{"formula": "Ga₄C", "sg": "#166", "case": "(0001)-plane biaxial strain: +1%", "xc": "r2SCAN", "average DOS within approximately ±0.4 eV of the Fermi level [states/eV per atom]": 0.221, "elastic strain energy [meV per atom]": 1.498, "mean in-plane normal stress in the tension-positive convention [GPa]": 1.259}
{"formula": "Ni₆Al₇In₂", "sg": "#146", "case": "uniaxial [11̄00] strain of -1.2%", "xc": "PBE", "average DOS within approximately ±0.4 eV of the Fermi level [states/eV per atom]": 0.298, "elastic strain energy [meV per atom]": 1.220, "stress along the uniaxial loading direction (positive for tension) [GPa]": -2.133}
{"formula": "CuSnO₃", "sg": "#29", "xc": "PBEsol", "average DOS within approximately ±0.4 eV of the Fermi level [states/eV per atom]": 0.345}
{"formula": "MnTe₂", "sg": "#205", "xc": "LDA", "average DOS within approximately ±0.4 eV of the Fermi level [states/eV per atom]": 0.916, "spin polarization near the Fermi level [%]": -81.92, "highest spin magnetic moment among all atomic sites [μ_B]": 1.102, "experiment": "ordered moment 5 μB (cubic, for Mn, 4.2 K)"}
{"formula": "HfIr₃Rh₃As₄", "sg": "#38", "case": "(100)-plane biaxial strain: -1%", "xc": "r2SCAN", "average DOS within approximately ±0.4 eV of the Fermi level [states/eV per atom]": 0.470}
{"formula": "Ge₄Si₅C₅", "sg": "#8", "case": "uniaxial [100] strain of -1.2%", "xc": "LDA", "average DOS within approximately ±0.4 eV of the Fermi level [states/eV per atom]": 0.102}
{"formula": "Hf₄AlN₃", "sg": "#194", "xc": "LAK", "average DOS within approximately ±0.4 eV of the Fermi level [states/eV per atom]": 0.211}
{"formula": "W₃TiSe₅Te₃", "sg": "#6", "xc": "LDA", "average DOS within approximately ±0.4 eV of the Fermi level [states/eV per atom]": 0.388}
{"formula": "ZrTi5N6", "sg": "C2/m", "case": "-2% biaxial strain in the (001) plane", "xc": "PBE", "average DOS within approximately ±0.4 eV of the Fermi level [states/eV per atom]": 0.417, "elastic strain energy [meV per atom]": 13.30, "mean in-plane normal stress in the tension-positive convention [GPa]": -10.84}
{"formula": "SnZnSe2", "sg": "I4/mcm", "xc": "PBE", "average DOS within approximately ±0.4 eV of the Fermi level [states/eV per atom]": 0.422}
{"formula": "MgTc₄O₈", "sg": "#166", "case": "same cell size and shape as MgMn₄O₈", "xc": "PBE", "average DOS within approximately ±0.4 eV of the Fermi level [states/eV per atom]": 0.470}
{"formula": "V₄CP₂", "sg": "#189", "xc": "BLYP", "average DOS within approximately ±0.4 eV of the Fermi level [states/eV per atom]": 0.677}
{"formula": "Ta₅WN₆", "sg": "#25", "xc": "PBEsol", "average DOS within approximately ±0.4 eV of the Fermi level [states/eV per atom]": 0.201}
{"formula": "spinel ZnFe₂O₄", "case": "spin-restricted", "xc": "WC", "remark": "doubtful", "average DOS within approximately ±0.4 eV of the Fermi level [states/eV per atom]": 1.162}
{"formula": "BaMo6S8", "sg": "R-3", "case": "-1.6% biaxial strain in the (0001) plane", "xc": "PBEsol", "remark": "doubtful", "average DOS within approximately ±0.4 eV of the Fermi level [states/eV per atom]": 0.458}
{"formula": "Nb₃WIr₄Si₄", "sg": "#6", "xc": "PBEsol", "remark": "doubtful: the average over energy may be far from the value at the Fermi level itself, and can even change the other way", "average DOS within approximately ±0.4 eV of the Fermi level [states/eV per atom]": 0.457}
{"formula": "ZrNb5N6", "sg": "Cmmm", "xc": "TPSS", "average DOS within approximately ±0.4 eV of the Fermi level [states/eV per atom]": 0.442}
{"formula": "SnCO₄", "sg": "#125", "xc": "PBE", "remark": "doubtful", "average DOS within approximately ±0.4 eV of the Fermi level [states/eV per atom]": 0.082}
{"formula": "ordered MnSn₀.₅Si₀.₅", "sg": "#187", "xc": "revTPSS", "remark": "doubtful", "average DOS within approximately ±0.4 eV of the Fermi level [states/eV per atom]": 0.559, "spin polarization near the Fermi level [%]": -8.88}
{"formula": "ordered NbS₀.₅Se₁.₅", "sg": "#187", "case": "(0001)-plane biaxial strain: +0.5%", "xc": "PBE+D3(BJ)", "remark": "doubtful", "average DOS within approximately ±0.4 eV of the Fermi level [states/eV per atom]": 0.714}
{"formula": "Fe₅CdO₈", "sg": "#216", "xc": "PBE", "average DOS within approximately ±0.4 eV of the Fermi level [states/eV per atom]": 0.540, "spin polarization near the Fermi level [%]": -40.17, "highest spin magnetic moment among all atomic sites [μ_B]": 3.828}
{"formula": "Fe₃N₄", "sg": "#227", "case": "same cell size and shape as Fe₃O₄", "xc": "r2SCAN+rVV10", "average DOS within approximately ±0.4 eV of the Fermi level [states/eV per atom]": 0.585, "spin polarization near the Fermi level [%]": -14.26, "highest spin magnetic moment among all atomic sites [μ_B]": 3.454}
{"formula": "Ta3NbS10", "sg": "P4mm", "xc": "optB88-vdW", "average DOS within approximately ±0.4 eV of the Fermi level [states/eV per atom]": 0.457}
{"formula": "LuNi₄P₂", "sg": "#136", "xc": "SCAN", "average DOS within approximately ±0.4 eV of the Fermi level [states/eV per atom]": 0.646}
{"formula": "TiNbCN", "sg": "Cm", "case": "+1.5% biaxial strain in the (001) plane, other dimensions held", "xc": "PBEsol", "average DOS within approximately ±0.4 eV of the Fermi level [states/eV per atom]": 0.355, "elastic strain energy [meV per atom]": 9.528, "mean in-plane normal stress in the tension-positive convention [GPa]": 9.930}
{"formula": "NbWS₂Se₂", "sg": "#156", "xc": "LDA", "remark": "doubtful", "average DOS within approximately ±0.4 eV of the Fermi level [states/eV per atom]": 0.377}
{"formula": "HfV₄S₅Se₅", "sg": "#156", "xc": "rSCAN", "average DOS within approximately ±0.4 eV of the Fermi level [states/eV per atom]": 0.480, "spin polarization near the Fermi level [%]": 71.65, "highest spin magnetic moment among all atomic sites [μ_B]": 1.278}
{"formula": "Zr₄Nb₂C₃N₃", "sg": "#164", "case": "+3.6% strain along [112̄0], no Poisson relaxation", "xc": "PBEsol", "average DOS within approximately ±0.4 eV of the Fermi level [states/eV per atom]": 0.307, "elastic strain energy [meV per atom]": 22.13, "stress along the uniaxial loading direction (positive for tension) [GPa]": 16.12}
{"formula": "SrPdO2", "sg": "P4/mmm", "xc": "PBEsol", "remark": "doubtful", "average DOS within approximately ±0.4 eV of the Fermi level [states/eV per atom]": 0.445}
{"formula": "Sc₃B₅As₈", "sg": "#6", "xc": "PBEsol", "average DOS within approximately ±0.4 eV of the Fermi level [states/eV per atom]": 0.273}
{"formula": "Cd₃Sn₅Se₈", "sg": "#42", "xc": "LAK", "remark": "doubtful", "average DOS within approximately ±0.4 eV of the Fermi level [states/eV per atom]": 0.117}
{"formula": "Ti₂NbCo₈Cu", "sg": "#25", "case": "(001)-plane biaxial strain: +1%", "xc": "PBEsol", "average DOS within approximately ±0.4 eV of the Fermi level [states/eV per atom]": 1.366, "elastic strain energy [meV per atom]": 2.585, "mean in-plane normal stress in the tension-positive convention [GPa]": 3.585}